Computed values

PBEsol gives Zr3O in P6322 an electrical resistivity at 300 K of 108 μΩ·cm.

r2SCAN+D4 predicts that CsBaN3O6 in R3 (in the unit cell of CsCaN3O6) has a minimum optical phonon frequency ω_min at the Γ point (imaginary modes negative) of 53.96 cm^-1, an average electronic part of the relative permittivity of 2.843, a n_avg (long-wavelength limit, mean over directions) of 1.686 and a Δn (ne − no) of 0.072.

HSE06 predicts that Ru5Al in P-6m2 has a calculated energy gap of 0.0 eV.

PBEsol predicts that RuCuAl2 in Fm-3m has an incompressibility of 176 GPa.

PBEsol predicts that ordered Ga0.75Al0.25P in R3m (-0.8% uniaxial deformation along [0001]) has a lattice constant a of 3.856 Å, a cell parameter along the c axis of 37.41 Å, a mass per unit volume of 3.723 g/cm3, a ⟨dNN⟩ of 2.348 Å, a minimum distance from Al to its nearest neighbors of 2.354 Å and a longest Al bond length in the first coordination shell of 2.356 Å.

PBEsol gives Ca2Zn2O2SeTe in P3m1 a CBM effective mass of 0.20 m0.

PBEsol gives CsCl-type RhHf a calculated energy gap of 0.0 eV. As measured, RhHf (phase not stated) has a band gap of 0 eV (a metal, no gap).

SCAN+rVV10 predicts that Sr4GeTe5 in I4/mmm (in the unit cell of Sr4SnTe5) has a calculated lowest direct bandgap of 1.266 eV.

AM05 gives La2FeZnO6 in R-3 (15 GPa) a net spin moment of 0.2 Bohr magnetons per atom.

G0W0+BSE gives NaCdPO4 in I-4 an Eb (lowest direct exciton) of 1.351 eV, a first bright exciton energy EX of 5.453 eV and an index of refraction at 589 nm (excitons included) of 1.581.

MACE-MPA-0 (machine-learned potential) gives NiAs-type BaO in P63/mmc (-1% biaxial strain in the (11-20) plane) a strain energy of 1.632 meV/atom and an average in-plane stress (tensile positive) of -1.210 GPa.

r2SCAN gives CaZn5O6 in C222 a V/N of 13 A^3/atom.

r2SCAN gives LaPtGe2Si in I4mm (remark: without LO-TO splitting) a top zone-centre optical mode of 363 cm^-1.

PET-OMat-S (machine-learned potential) predicts that Sn3ZrS7Te in P3m1 (remark: doubtful: it includes the strain energy of another functional's geometry) has a ΔEf of -0.6 eV atom⁻¹.

HSE06 gives CdHgZn2Te4 in P-42m (remark: doubtful: it includes the strain energy of another functional's geometry) a ΔEf of -0.5 eV atom⁻¹.

LMBJ predicts that CdZn2In2O6 in R3m has a directionally averaged hole effective mass (harmonic mean) of 1.929 m0.

PBEsol predicts that Mg2Cd3SeTe4 in R3m ((10-10)-plane biaxial strain: +1.6%) (remark: without LO-TO splitting) has a top zone-centre optical mode of 290 cm^-1.

AM05 gives In2SnPb in F222 a density of states within about 0.4 eV of the Fermi energy of 0.489 states/eV per atom and an E_mix (ref. InSn and InPb, both I41/amd) of 4.758 meV/atom.

HSE06 predicts that AlNi in R-3m has a calculated energy gap of 0.0 eV. Experiment gives AlNi (CsCl structure, Pm-3m) a band gap of 0 eV (metallic, no gap).

GAM gives Na2TlNbO4 in I-42m an elastic constant C13 of 32.43 GPa, an elastic constant C33 of 33.10 GPa, an elastic constant C44 of 9.60 GPa, a Poisson's ratio (Voigt–Reuss–Hill average) of 0.358, a polycrystalline longitudinal sound velocity of 3.349 km/s and a transverse acoustic velocity vT in polycrystalline form of 1.574 km/s.

MACE-MPA-0+D3(BJ) (machine-learned potential) gives NaLa2TaO6 in P21/c a V/N of 14 A^3/atom.

PBEsol gives delafossite YCuO2 in R-3m (+4.5% shear strain between [11-20] and [1-100]) (remark: without LO-TO splitting) a top zone-centre optical mode of 675 cm^-1.

r2SCAN+D3(BJ) gives HfSn4S6Se4 in P3m1 (-0.75% biaxial strain in the (0001) plane) a V/N of 24 A^3/atom.

HSE06 gives YMoC2 in P63/mmc (in the unit cell of ScMoC2) a density of states within about 0.2 eV of the Fermi energy of 0.321 states/eV per atom.

rVV10 gives Sr2AgP in R-3m a V/N of 33 A^3/atom.

PBEsol gives Sc3In2Al2N7 in R-3m (remark: without LO-TO splitting) a top zone-centre optical mode of 689 cm^-1.

HSE06 predicts that HgGaAlSeTe3 in P1 has a ΔEf of -0.5 eV atom⁻¹.

PET-OMat-S (machine-learned potential) predicts that ordered In0.5Al0.5S in I4/mcm has a polycrystalline shear modulus in the Voigt-Reuss-Hill approximation of 22.40 GPa, an E_VRH of 54.20 GPa, an elastic constant C11 of 58.24 GPa, an elastic constant C12 of 17.37 GPa, an elastic constant C13 of 6.34 GPa and an elastic constant C33 of 109.3 GPa.

HSE12s gives Ti4MoIr3 in P4/mmm a density of states within about 0.2 eV of the Fermi energy of 0.663 states/eV per atom.

HSE06+D3(BJ) predicts that Sr2Ca2IBr7 in Cm has a minimum optical phonon frequency ω_min at the Γ point (imaginary modes negative) of 26.90 cm^-1.

r2SCAN gives Ga4AlBN6 in R3 (+2% uniaxial deformation along [0001]) a strain energy of 4.821 meV/atom and a σ (uniaxial, tension positive) of 7.574 GPa.

SG4 predicts that Ti3B4 in Immm has a V/N of 10 A^3/atom.